{"compound": "MoO2Cl2* → MoOCl2* + O* on Mo(321) precovered with 7.2 Cl/nm²", "system": "1.11 nm² surface supercell", "method": "optB88-vdW//rev-vdW-DF2", "remark": "the same calculation in rev-vdW-DF2 missed its lab check on clean surfaces' barriers; the layer rearranges into a higher form than its reference, and a lower one may exist", "activation energy from the adsorbed reactant [eV]": 0.51, "ETS − E(gas-phase reactant) [eV]": -2.65, "coverage-induced shift of the transition-state energy from its clean-surface value, both relative to the gas phase [eV]": 3.15}
{"compound": "CH3OH(ads) → CH3O(ads) + H(ads) on Rh(111) with 1.3 nm⁻² of preadsorbed hexafluoroacetylacetonate", "system": "1.57 nm² cell, hfac: hexafluoroacetylacetonate", "method": "harmonic transition-state theory on r²SCAN+rVV10//rev-vdW-DF2", "remark": "the same calculation in rev-vdW-DF2 missed its lab check on clean surfaces' barriers; the barrier may be too high, as the path starts above the reactants' lowest state; the slab's lower magnetic state isn't used", "log10 of the forward rate coefficient in s⁻¹ at 200 °C": 1.5, "log10 of the forward rate coefficient in s⁻¹ at 300 °C": 3.7, "log10 of the forward rate coefficient in s⁻¹ at 400 °C": 5.2, "log10 of the reverse rate constant in s⁻¹ at 300 °C, per site at unit coverages": 3.2}
{"compound": "gas-phase dissociative ionization e⁻ + MnCp(C2H4)(CO)2 → Mn(C2H4)(CO)2 + Cp⁺ + 2 e⁻", "method": "r²SCAN-D4//ωB97X-D3(BJ)", "remark": "not checked against measurements; the double hybrid and the other functionals disagree", "0 K thermochemical limit for the reaction [eV]": 11.95}
{"compound": "Si2N2O", "space_group": "Cmc21", "system": "Al on Si's site next to C on N's site, charge 0, atom: O with 1 Si at 1.59 Å and 1 Al at 1.69 Å, 1.7 Å from the defect", "method": "HSE06 ΔSCF on r²SCAN geometries", "remark": "such values missed their lab check", "O 1s binding energy shift with respect to the pristine bulk [eV]": -1.07}